| formula | space group | system | functional | remark | result |
|---|---|---|---|---|---|
| HfNiGe2(100) surface | Pmn21 | 7.8 Å film | DFT (PBEsol) | - | DOS within ~0.2 eV of E_F 0.569 states/eV per atom |
| V5InBC | Imm2 | - | AM05 | - | DOS within ~0.4 eV of E_F 0.653 states/eV per atom |
| YNbN2 | Pnma | - | vdW-DF3-opt2 | - | DOS within ~0.4 eV of E_F 0.277 states/eV per atom |
| HfZr3Au2 | P4mm | - | SevenNet-l3i5 (machine-learned potential) | - | incompressibility 125 GPa |
| Au2AgZn(110) surface | P4/mmm | 6.3 Å film | WC | doubtful: it includes the strain energy of another functional's geometry | surface energy 1.3 J/m² |
| MgPt5Ga | P4/mmm | - | HISS | - | DOS within ~0.4 eV of E_F 0.526 states/eV per atom |
| Zr2Nb2Pd | I4/mmm | neutral zirconium-on-palladium antisite, 25-atom cell | HSEsol | - | DOS within ~0.4 eV of E_F 0.822 states/eV per atom |
| Sn2Si3C2Ge3 | C2 | neutral Si vacancy (site 1 of 2), 30-atom cell, from the pure elements | MS2 | doubtful: it includes the strain energy of another functional's geometry | E_form 1.6 eV |
| ScAl2Si(100) surface | I-4m2 | 3.9 Å film | PET-MAD-S 1.6 (machine-learned potential) | - | surface energy 1.2 J/m² |
| platinum(II) sulfide | P42/m | platinum-site rhenium (site 2 of 3), 1 in 16 | DFT-LDA | - | total spin magnetic moment of the cell 0.999 μ_B; maximum spin magnetic moment on a single atom 0.637 μ_B |
| CuCdAlS3 | Cm | neutral aluminum-on-copper antisite, 36-atom cell, from the pure elements | r2SCAN meta-GGA | doubtful: it includes the strain energy of another functional's geometry | E_form 2.4 eV |
| Sn4BiTe5 | I4/m | (110) surface, 7.0 Å film | HSE06 hybrid DFT | - | calculated E_gap 0.0 eV |
| A15 Nb3Ge | Pm-3n | Ta substituting for Ge, 1 in 8 | r²SCAN+SOC | - | DOS within ~0.4 eV of E_F 0.911 states/eV per atom |
| Pd4Ag3Ga(100) surface | I4/mmm | 6.2 Å film | HSEsol | - | calculated E_gap 0.0 eV |
| In2Al2N3P | Pm | neutral aluminum vacancy (next to 3 N and 1 P), 32-atom cell, from the pure elements | r²SCAN+SOC | doubtful: it includes the strain energy of another functional's geometry | E_form 3.4 eV |
| LaAgIn5 | P4/mmm | neutral native indium interstitial, 28-atom cell | DFT (PBEsol) | - | DOS within ~0.4 eV of E_F 0.442 states/eV per atom |